DFT results

With rev-vdW-DF2, we obtain for the reaction Mo(acac)3(g) + 9 H2O2(g) → Mo(s) + 9 CO2(g) + 6 CO(g) + 39/2 H2(g) (acac: acetylacetonate) (remark: this method missed its lab check, putting depositions too far uphill) a reaction energy from total electronic energies of -12.15 eV, a ΔrG at 200 °C, pi = 1 bar for every gas of -31.30 eV, a ΔrG at 300 °C, pi = 1 bar for every gas of -34.42 eV and a ΔrG at 400 °C, pi = 1 bar for every gas of -37.55 eV.

Calculations on the reaction Ru(acac)3(g) + 3/2 H2(g) → Ru(s) + 6 C2H4(g) + 3 CO2(g) (acac: acetylacetonate) with optB88-vdW//rev-vdW-DF2 (remark: this method missed its lab check, putting depositions too far uphill) yield a reaction energy from total electronic energies of 3.09 eV, a ΔrG at 200 °C, pi = 1 bar for every gas of -2.18 eV, a ΔrG at 300 °C, pi = 1 bar for every gas of -3.22 eV and a ΔrG at 400 °C, pi = 1 bar for every gas of -4.24 eV.